Task: estimate the PBEsol (partly with r²SCAN force constants) + T-matrix and Boltzmann transport result for a B_N center in wurtzite GaN (P63mc, hexagonal) (q = -1, S = 1/2, no electron-phonon scattering, defect density 1e20 cm⁻³, orientational average) (remark: the same calculation in r2SCAN missed its lab check on dopants that give free carriers; the defect's scattering is probably a little low; leaves out scattering by the defect's spin or reorientation; the change in the bonds probably reaches beyond the atoms calculated; from a small supercell, whose images affect the defect strongly).
Answer: lattice thermal conductivity at 300 K (free paths limited by boundaries to 20 nm) 16.2 W/(m K), lattice thermal conductivity at 300 K (free paths limited by boundaries to 100 nm) 35.2 W/(m K) and lattice thermal conductivity at 300 K (free paths limited by boundaries to 1000 nm) 60.9 W/(m K)

Q: What does rev-vdW-DF2 give for an ordered monolayer of the alkene C13H27N (Si-H* + R-CH=CH2 → Si-CH2CH2R*, R = 11-aminoundecyl) on Si(111), with one H on each top Si atom (5.21 molecules per nm², 2 per cell) (remark: not checked against measurements)?
A: The reaction energy per molecule (from the uncoated surface and the gas, negative if favourable) is -1.80 eV and the reaction energy per area (from the uncoated surface and the gas, negative if favourable) is -9.4 eV/nm².

Task: estimate the r²SCAN result for the Y_Hf–C_O center in monoclinic HfO2 (P21/c, monoclinic) (charge +2, at a 3-fold site of O, C1 symmetry, local vibrational mode: the highest of 2, mainly a stretch of O-C) (remark: its lab check passed, but had no case like this).
Answer: harmonic wavenumber 1076 cm-1, harmonic wavenumber (¹³C in place of ¹²C at the defect's C) 1051 cm-1 and harmonic wavenumber (¹⁸O in place of ¹⁶O at an O 1.37 Å from the defect's C) 1056 cm-1

Q: What does B3LYP-D4/C-PCM give for Zn-Se acid hydrolysis TS with H3O⁺ in water, Zn(OH)(H2O)2-SeH cluster model of ZnSe (3 further explicit waters, etchant at 1 mol/L, hydrolysis; at this point: Zn-Se breaks)?
A: The Zn-Se distance (bond to the leaving group) is 3.480 Å and the magnitude of the imaginary frequency is 55 cm-1.

Q: What does collision-limit rate theory on ωB97M-V//ωB97X-D3(BJ) give for the reaction of Al(OH)2Cl with H2O to form Al(OH)3 and HCl in the gas phase (remark: this method missed its lab check on rates; no saddle was found, and the real rate may be far lower)?
A: The log10 of an upper bound on the reaction probability per collision (100 °C, high-pressure limit) is -3.8, the log10 of an upper bound on the reaction probability per collision (200 °C, high-pressure limit) is -3.2, the log10 of an upper bound on the reaction probability per collision (300 °C, high-pressure limit) is -2.7 and the log10 of an upper bound on the reaction probability per collision (400 °C, high-pressure limit) is -2.4.

Q: What does r²SCAN+rVV10 give for Al in place of Hf at the 180° domain wall on (010) in polar orthorhombic (Pca21) HfO2 (with the tetragonal pattern kept and the polar layers in register, at -2% biaxial strain across the polar axis, charge -1, defect at (0, 0, 0) of the non-polar parent's cell, one defect per 52 Å² of wall, wall moving with oxygen staying in its cation tetrahedron) (remark: not checked against measurements)?
A: The barrier for the same area of wall without the defect is 0.163 eV.

Q: What does DD-r²SCAN give for a Li_Al center in wurtzite AlN (net spin moment: 3 μB for charge +1, 2 μB for charge 0, metastable defect configuration for charge 0) (remark: the spin is unsure; such values missed their lab check)?
A: The relaxation energy (charge +1, from the geometry of charge 0) is 0.80 eV, the Huang Rhys factor (charge +1, from the geometry of charge 0) is 13, the effective phonon energy (charge +1, along the +1/0 configuration coordinate) is 56 meV, the relaxation energy (charge 0, from the geometry of charge +1) is 0.88 eV, the Huang Rhys factor (charge 0, from the geometry of charge +1) is 13 and the effective phonon energy (charge 0, along the +1/0 configuration coordinate) is 62 meV.

Task: estimate the r²SCAN with semicore states result for an In atom (bonded to 4 O at 2.00 to 2.17 Å) in non-crystalline In–Ga–Zn oxide with [In]:[Ga]:[Zn] = 3:2:1 (quenched sample no. 8, free of defects) (remark: such values missed their lab check, which had only other elements; a learned potential made the glass).
Answer: quadrupole coupling C_Q of ¹¹⁵In -468 MHz

Q: What does ωB97X-D3(BJ) give for the transition state of the gas-phase ligand exchange MoF5 + Al(N(CH3)2)3 → Mo(N(CH3)2)F4 + Al(N(CH3)2)2F (2S+1 = 2, step 2 of a 2-step path)?
A: The Al-F distance (bond that the reaction forms) is 1.75 Å and the Al-F Mayer bond order (bond that the reaction forms) is 0.71.

Q: What does r²SCAN with semicore states give for an O atom (bonded to 4 In at 2.10 to 2.46 Å) in non-crystalline In–Ga–Zn oxide with [In]:[Ga]:[Zn] = 4:1:1 (quenched sample no. 6, free of defects) (remark: such values missed their lab check; a learned potential made the glass; the sign means little, as η is near 1)?
A: The quadrupole coupling C_Q of ¹⁷O is 1.30 MHz.

Task: estimate the transition-state theory with Eckart tunneling on r²SCAN-D4//ωB97X-D3(BJ) result for the reaction of GeCl4 with HBr to form GeBrCl3 and HCl in the gas phase (remark: the same calculation in ωB97M-V missed its lab check on rates).
Answer: log10 of the rate constant in cm³ molecule⁻¹ s⁻¹ (100 °C, high-pressure limit) -28.9, log10 of the rate constant in cm³ molecule⁻¹ s⁻¹ (200 °C, high-pressure limit) -25.5, log10 of the rate constant in cm³ molecule⁻¹ s⁻¹ (300 °C, high-pressure limit) -23.2 and log10 of the rate constant in cm³ molecule⁻¹ s⁻¹ (400 °C, high-pressure limit) -21.6

Task: estimate the r²SCAN+rVV10 result for an isolated slab with 6 metal-atom layers built from bulk P21/c Hf0.5Zr0.5O2 in the (001) orientation (Hf and Zr in alternate planes, 2×1 cell, bare, doped with 2 Ga for Hf and 1 O vacancy per 53 Å² cell, dopants in the second cation layer at the face with the lower vacuum level before doping) (remark: not checked against measurements; includes a lasting rearrangement of the host).
Answer: mean change on doping in the bond vectors of cation layer 1 (counted from the face with the higher vacuum level before doping) 0.03 Å, mean change on doping in the bond vectors of cation layer 2 (counted from the face with the higher vacuum level before doping) 0.03 Å, mean change on doping in the bond vectors of cation layer 3 (counted from the face with the higher vacuum level before doping) 0.06 Å, mean change on doping in the bond vectors of cation layer 4 (counted from the face with the higher vacuum level before doping) 0.11 Å, mean change on doping in the bond vectors of cation layer 5 (counted from the face with the higher vacuum level before doping) 0.54 Å and mean change on doping in the bond vectors of cation layer 6 (counted from the face with the higher vacuum level before doping) 0.60 Å

Q: What does r²SCAN give for cubic Al2Pt (Fm-3m, cubic) (fluorite-type structure, at 2 GPa hydrostatic tension, shear on (001) along [110] with other stresses relaxed, stress and strain relative to the dilated state) (remark: past the first instability in r2SCAN)?
A: The strain enthalpy (at 14% shear strain) is 50.7 meV/atom, the strain enthalpy (at 17.5% shear strain) is 77.0 meV/atom, the strain enthalpy (at 21% shear strain) is 106.5 meV/atom, the strain enthalpy (at 24.5% shear strain) is 140.2 meV/atom, the strain enthalpy (at 28% shear strain) is 177.6 meV/atom and the strain enthalpy (at 31.5% shear strain) is 218.5 meV/atom.

Q: What does HISS give for oxygen vacancy in amorphous mixed In–Ga oxide, metal ratio In:Ga = 1:1 (site average) (remark: a learned potential made the glass; not checked against measurements; some of its traps are shallow in r2SCAN, and may ionise in a larger cell)?
A: The transition level below conduction band (+2/0) is -0.02 eV.

Q: What does r²SCAN give for Cu diffusion via vacancies in cubic AlRh (Pm-3m, cubic) (Rh-site substitutional–vacancy pair, vacancy also on the Rh site) (remark: not checked against measurements)?
A: The solute-vacancy binding energy (positive if they attract) is 0.07 eV.

Q: What does r²SCAN+rVV10 give for a gain peak (mostly the O-H stretch of weakly hydrogen-bonded OH bonded to three La; the 3rd highest in wavenumber of 3 such) in the infrared difference spectrum (after less before, reacting groups only, field normal to the surface, 20 cm-1 line width) of the step O-H* + HfCl4 → O-HfCl3* + HCl on hydroxylated h-La2O3(0001) slab carrying 10.0 OH groups per nm² (lateral cell size 1.2 nm²) (remark: such values missed their lab check in r2SCAN+rVV10; one of several forms of this termination; the product may have lower forms)?
A: The harmonic wavenumber is 3679 cm-1.

Q: What does ωB97M-V/C-PCM//B3LYP-D4 give for Si(CH3)(OH)2–OSiH3 + H3O⁺(aq) (Si–O acid hydrolysis, low-k OSG cluster model) (no further explicit waters, etchant at 1 mol/L, associative path) (remark: this method missed its lab check; with so few waters the separated reactants lie too high, so the etchant seems too reactive)?
A: The Gibbs energy of the reactant complex relative to the separated reactants (25 °C) is -18.0 kJ/mol, the Gibbs energy of the first transition state relative to the separated reactants (Si-O forms, 25 °C) is 37.3 kJ/mol, the Gibbs energy of the intermediate relative to the separated reactants (adduct, 25 °C) is 31.1 kJ/mol, the Gibbs energy of the second transition state relative to the separated reactants (Si-O breaks, 25 °C) is 36.2 kJ/mol and the Gibbs energy of the product complex relative to the separated reactants (25 °C) is 3.0 kJ/mol.

Task: estimate the PBEsol ΔSCF on HSE06 geometries result for an O atom (bonded to 3 Al at 1.73 to 1.88 Å; 1.8 Å from the defect's centre; 4.8 Å into the amorphous Al2O3 from the interface) at an O vacancy (charge +2; 4.2 Å into the amorphous Al2O3 from the interface) in a stack of ZrO2 on Al2O3 (both amorphous) (remark: atoms' shifts narrowly missed their lab check; one small model of the interface; includes a wider rearrangement of the stack; includes this model's interface dipole).
Answer: core-level O 1s binding-energy shift (relative to the mean line inside the amorphous ZrO2 without the defect) 1.40 eV, initial-state part of the O 1s shift (relative to the mean line inside the amorphous ZrO2 without the defect) 0.09 eV and final-state (screening) part of the O 1s shift (relative to the mean line inside the amorphous ZrO2 without the defect) 1.31 eV

Task: estimate the LAK on r²SCAN geometries result for an In atom (bonded to 5 O; to 6 O without the defect; 2.60 Å from the defect) at interstitial H (charge -1; as H on metal; nearest metals Ga at 1.6 Å, In at 2.1 Å, In at 2.6 Å, In at 3.2 Å and In at 3.5 Å) in a-InGaO (In:Ga = 2:1) (remark: such values missed their lab check, which had only other elements; a learned potential made the glass; usually not the lowest form at this charge; the sign means little, as η is near 1).
Answer: quadrupole coupling C_Q of ¹¹⁵In -314 MHz

Q: What does ωB97M-V//ωB97X-D3(BJ) give for the gas-phase dissociative electron attachment e⁻ + YH(NEtMe)2 → YH(NEtMe)⁻ + NEtMe (remark: not checked against measurements)?
A: The thermochemical threshold energy at 0 K is 2.99 eV.

Q: What does PBE0-D3(BJ)//ωB97X-D3(BJ) give for the gas-phase oxidative addition NbHCp2 + SiH4 → NbH2(SiH3)Cp2 (remark: the same calculation in ωB97M-V missed its lab check on transition metals' reaction enthalpies)?
A: The reaction enthalpy at 298 K is -130.0 kJ/mol.

Task: estimate the r²SCAN+rVV10 result for initially clean, siloxane-terminated α-quartz SiO2(0001) with 2.8 O/nm² replaced by Cl (2 Cl per O) (lateral cell area of 1.44 nm²) (remark: a rebuilt layer, which a real surface needn't reach; from a provisional projection).
Answer: mean Cl-Si ICOHP (added Cl bonded to 1 Si) -8.31 eV and mean Cl-Si bond order ICOBI (added Cl bonded to 1 Si) 0.93

Task: estimate the ωB97M-V/SMD//B3LYP-D4 result for aqueous-phase scission of the germanium–oxygen bond in Ge(OGeH3)2(OH)-OGeH3 (a molecular model for GeO2) by the HF2⁻ ion (1 M etchant, 3 more waters treated explicitly, associative channel) (remark: this method missed its lab check; the change with temperature is unreliable).
Answer: Gibbs energy barrier at 80 °C (largest rise from the reactants or any minimum reached first) 47.1 kJ/mol and log10 of the Eyring rate per bond in s⁻¹ (80 °C, 1 mol/L of etchant) 5.9

Task: estimate the r²SCAN result for a Zn atom (bonded to 4 O; 3.93 Å from the defect) at an O vacancy holding one H (charge -1; as H on metal; the missing O was bonded to 2 In and 2 Zn; nearest metals In at 2.0 Å, Zn at 2.0 Å, In at 2.1 Å, Zn at 2.3 Å and Ga at 3.4 Å) in amorphous In-Ga-Zn oxide (In:Ga:Zn = 2:1:2) (remark: such values missed their lab check; a learned potential made the glass; it may ionize in a larger cell; metals trap two of the electrons, and in HSE06 such forms are almost never as stable as charge +1).
Answer: quadrupole coupling C_Q of ⁶⁷Zn -16.0 MHz and field-gradient asymmetry η 0.66